Calculated properties

baddeleyite-type HfO2, (Y_{Hf}–Lu_{Hf}) defect complex, charge -1, spin 1/2, about C1 symmetry, nucleus: Y with 7 O at 2.17 to 2.34 Å, part of the defect, 2.34 Å from the atom with the most spin; DD-PBE0 on HSE06 geometries (remark: this charge is never the stable one); net spin on the atom (in its Voronoi cell) -0.005 electrons
3C-SiC in F-43m, Mo on Si's site, 3C polytype, charge 0, spin 1, about Td symmetry, nucleus: C with 4 Si at 1.89 Å, 3.62 Å from the atom with the most spin, mean of 12 alike; r2SCAN on HSE06 geometries; net spin on the atom (in its Voronoi cell) 0.001 electrons
c-Si, (S_{Si}–Pt_{Si}) defect complex, charge 0, spin 1, about C3v symmetry, nucleus: Si with 4 Si at 2.36 Å, 5.94 Å from the atom with the most spin, mean of 6 alike; HSE06 hybrid DFT (remark: the ground state is unsure; sensitive to the k-mesh); net spin on the atom (in its Voronoi cell) 0.035 electrons; net s spin on the atom (in its PAW sphere) 0.004 electrons; net p spin on the atom (in its PAW sphere) 0.013 electrons; net d spin on the atom (in its PAW sphere) 0.001 electrons
rutile SnO2 in P42/mnm, Al on Sn's site next to Nb on Sn's site, charge +1, spin 1/2, about Cs symmetry, nucleus: Sn with 6 O at 2.01 to 2.22 Å, 2.22 Å from the atom with the most spin; DD-PBE0 on HSE06 geometries; net spin on the atom (in its Voronoi cell) -0.006 electrons
monoclinic ZrO2 in P21/c, no. 14, (Ta_{Zr}–Al_{Zr}) defect complex, charge +1, spin 1/2, about C1 symmetry, nucleus: Ta with 7 O at 1.95 to 2.26 Å, part of the defect, 4.04 Å from the atom with the most spin; PBEsol on HSE06 geometries (remark: a lower, rearranged state exists); net spin on the atom (in its Voronoi cell) -0.001 electrons
ordered Hf0.5Zr0.5O2 in Pc, no. 7, (Si_{Hf}–Al_{Zr}) defect complex, polar orthorhombic phase, Hf and Zr in alternate (001) planes, charge 0, spin 1/2, about C1 symmetry, nucleus: Hf with 7 O at 2.09 to 2.25 Å, 3.66 Å from the atom with the most spin; PBEsol on HSE06 geometries (remark: a lower, rearranged state exists); net spin on the atom (in its Voronoi cell) -0.001 electrons
ZB InP, (P_{In}–Mg_{In}) defect complex, charge 0, spin 1/2, about C1 symmetry, nucleus: In with 4 P at 2.54 to 2.61 Å, 6.46 Å from the atom with the most spin; HSE06 hybrid DFT; net spin on the atom (in its Voronoi cell) 0.019 electrons; net s spin on the atom (in its PAW sphere) 0.005 electrons; net p spin on the atom (in its PAW sphere) 0.009 electrons; net d spin on the atom (in its PAW sphere) 0.003 electrons
cubic Y2O3 in Ia-3, Ca on Y's site next to N on O's site, charge +2, spin 1, on the Y site with 6 O at a mean 2.28 Å, about C1 symmetry, nucleus: Y with 6 O at 2.13 to 2.62 Å, 3.37 Å from the atom with the most spin; r2SCAN on HSE06 geometries; net spin on the atom (in its Voronoi cell) 0.006 electrons